DFT results

Formula & System & Functional & Remark & Result \\
\hline
reaction Al(Me-amd)(CH3)* → Al(Me-amd)* + CH3* on Rh(111) & Me-amd: N,N'-dimethylacetamidinate & r2SCAN+rVV10//rev-vdW-DF2 & this method puts whole depositions too far uphill; the slab's lower magnetic state isn't used & reaction energy (each species adsorbed separately) 0.42 eV \\
WO(C2H4)F3* dissociation into WOF3* and C2H4* on W(110) & - & RPBE//rev-vdW-DF2 & this method puts whole depositions too far uphill & reaction energy (each species adsorbed separately) -0.93 eV \\
surface step BH2OC(CH3)(CHC(CH3)(O))* → BHOC(CH3)(CHC(CH3)(O))* + H* on the Ru(0001) surface & - & r2SCAN+rVV10//rev-vdW-DF2 & not checked against measurements & reaction energy (each species adsorbed separately) -0.19 eV \\
CH3CH(C)NC(CH3)N* dissociation into CH3C(N)N* and CH3CHC* on Co(0001) & - & optB88-vdW//rev-vdW-DF2 & not checked against measurements & reaction energy (each species adsorbed separately) -0.10 eV \\
OH-covered Cu2O(100) (5.6 bridging OH per nm²), a model for native Cu oxide & reaction O-H* + Ru(EtCp)(NC4H4) → O-Ru(NC4H4)* + EtCpH (Ru(EtCp)(NC4H4) = (ethylcyclopentadienyl)(pyrrolyl)ruthenium), simulation cell cross-section 1.43 nm² & rev-vdW-DF2//r2SCAN+rVV10 & not checked against measurements & reaction energy (from the separated reactants to the adsorbed products) 0.59 eV; reaction energy (from the separated reactants to the separated products) 1.21 eV; desorption energy of the gaseous product 0.62 eV \\
Si(001)-(2×1) with spectator H adatoms and a single Ga atom in the closest equivalent top-layer site without a direct bond to the reaction site & reaction Cl* + H* → HCl(g) (recombinative desorption) at the two atoms of one dimer (Si-Cl and Si-H), Ga not H-terminated, 2.36 nm² slab cell & r2SCAN+rVV10 & not checked against measurements & reaction energy (to the separated products) 3.03 eV; reaction energy (to the adsorbed products, before desorption) 2.79 eV; desorption energy of the gaseous product 0.24 eV \\
amorphous WO3 with 4.1 OH/nm² (model of the native oxide on W) & reaction O-H* + RuO4 → O-RuO3(OH)*, simulation cell cross-section 1.46 nm² & optB88-vdW//r2SCAN+rVV10 & not checked against measurements; one patch of a glass that a learned potential made; the product isn't quite the equation's & reaction energy (from the separated reactants to the adsorbed products) 0.25 eV \\
the reaction AlBr* + H* → Al* + HBr* on Al/Sc-terminated Al3Sc(111) & - & r2SCAN+rVV10//rev-vdW-DF2 & this method puts whole depositions too far uphill & reaction energy (each species adsorbed separately) 1.93 eV \\
AlN(0001) with 75% of the top-layer Al atoms terminated by NH2 and 25% by NH3 & etch step *Al + *NH2 + HCl(g) → *Al-Cl + NH3(g) (HCl turning NH2 into NH3), supercell cross-section 1.00 nm² & RPBE//r2SCAN+rVV10 & not checked against measurements; other bonds change too; the polar slab has an unscreened field & reaction energy (from the separated reactants to the separated products) 0.37 eV \\
*CH3CH(CH)NCHCNC(CH2)CH2 → *CH3CH(C)NCHCNC(CH2)CH2 + *H over Ni(111) & - & optB88-vdW//rev-vdW-DF2 & not checked against measurements & reaction energy (each species adsorbed separately) -0.13 eV \\
splitting of chemisorbed SiH3Cl into adsorbed SiH3 and a chlorine adatom on Si-terminated WSi2(112) with the tetragonal structure & - & RPBE//rev-vdW-DF2 & not checked against measurements & reaction energy (each species adsorbed separately) -1.30 eV \\
amorphous Al2O3 surface with an OH density of 7.2 nm⁻² & reaction O-H* + AlMe2(OiPr) → O-AlMe2* + iPrOH (AlMe2(OiPr) = isopropoxodimethylaluminium) at a full inhibitor layer of acetylacetone (enol) (bound by Hacac + OH* → C5H7O2* + H2O; 3.6 per nm²), less one molecule per cell,, simulation cell cross-section 1.11 nm² & r2SCAN+rVV10 & not checked against measurements; one patch of a glass that a learned potential made; the slab has a lower form & reaction energy (from the separated reactants to the separated products) -1.02 eV \\
the reaction CH2OH* → HCHO* + H* on Si-terminated NiSi2(111) & - & rev-vdW-DF2 & not checked against measurements & reaction energy (each species adsorbed separately) -0.23 eV \\
reaction CHNH2* → NH2* + CH* on Mo/Si-terminated tetragonal MoSi2(110) & - & optB88-vdW//rev-vdW-DF2 & not checked against measurements & reaction energy (each species adsorbed separately) -1.46 eV \\
the reaction SiH2Cl* → SiH2* + Cl* on Si-terminated MnP-type RhSi(011) (axes b < a < c) & - & rev-vdW-DF2 & not checked against measurements & reaction energy (each species adsorbed separately) -0.14 eV \\
CH3CH2OH* + Cl* -> CH3CH2O* + HCl* on Mo (110) & - & RPBE//rev-vdW-DF2 & not checked against measurements & reaction energy (each species adsorbed separately) 0.86 eV \\